Simulation summary

[r2SCAN meta-GGA] a-InGaZnO4 (cooling rate 3 K/ps), O atom (bonded to 3 In and 1 Ga at 1.87 to 2.43 Å), quenched, defect-free, sample ID 2 (remark: such values missed their lab check; a learned potential made the glass): ¹⁷O NMR quadrupolar coupling parameter C_Q = -2.65 MHz, EFG tensor asymmetry = 0.82